First-principles data

r²SCAN+rVV10 with HSE06 band edges predicts that a rhodium substitutional on aluminum in cubic AlSb (remark: such peaks were too low in GaN) has an emission peak if radiative (hole capture at charge -1) of 0.80 eV. r²SCAN with HSE06 band edges gives platinum at an interstitial site in ordered ZnSe0.25S0.75 in P-43m (chemically ordered alloy) (remark: a lower state may be missing; such peaks were too low in GaN) an emission peak if radiative (electron capture at charge +1) of 1.95 eV. r²SCAN+rVV10 with HSE06 band edges gives ruthenium at an interstitial site in BiSbTe3 in P2/m (chemically ordered alloy) (remark: an unsure finite-size correction; a lower state may be missing; such peaks were too low in GaN; this method missed its lab check on levels) an emission peak if radiative (electron capture at charge -1) of 0.20 eV. r²SCAN+rVV10 with HSE06 band edges gives a rhodium substitutional on indium in ordered In0.75Al0.25As in P-43m (chemically ordered alloy) (remark: such peaks were too low in GaN) an emission peak if radiative (electron capture at charge +1) of 0.44 eV. r²SCAN with HSE06 band edges predicts that a palladium substitutional on barium in rhombohedral TiBaO3 in R3m (remark: a charge may not be stable; such peaks were too low in GaN) has an emission peak if radiative (electron capture at charge +1) of 1.69 eV. r²SCAN with HSE06 band edges predicts that a rhodium substitutional on zinc in zinc blende ZnSe (remark: such peaks were too low in GaN) has an emission peak if radiative (electron capture at charge +1) of 1.70 eV. r²SCAN with HSE06 band edges predicts that a bismuth substitutional on aluminum in ordered In0.5Al0.5P in P-4m2 (remark: such peaks were too low in GaN) has an emission peak if radiative (electron capture at charge +1) of 1.16 eV. r²SCAN+rVV10 with HSE06 band edges predicts that Gd on Mo's site in 2H-MoSe2 in P63/mmc (remark: the carriers may be the host's own; such peaks were too low in GaN; this method missed its lab check on levels) has an emission peak if radiative (electron capture at charge 0) of 1.03 eV. r²SCAN+rVV10 with HSE06 band edges gives magnesium at an interstitial site in ordered GeSe0.75S0.25 in P-1 (chemically ordered alloy) (remark: a lower state may be missing; the guest may have taken a host atom's site; such peaks were too low in GaN) an emission peak if radiative (electron capture at charge +1) of 0.46 eV. r²SCAN+rVV10 with HSE06 band edges gives carbon at an interstitial site in Bi3SbTe6 in R-3m (chemically ordered alloy) (remark: a lower state may be missing; such peaks were too low in GaN; this method missed its lab check on levels) an emission peak if radiative (hole capture at charge -1) of 0.29 eV. r²SCAN with HSE06 band edges gives a niobium substitutional on zinc in sphalerite (ZnS) (remark: such peaks were too low in GaN) an emission peak if radiative (electron capture at charge +2) of 2.22 eV. r²SCAN+rVV10 with HSE06 band edges predicts that interstitial Cr in Al2SbAs in P-4m2 (an ordered alloy) (remark: a lower state may be missing; such peaks were too low in GaN) has an emission peak if radiative (electron capture at charge +2) of 0.88 eV.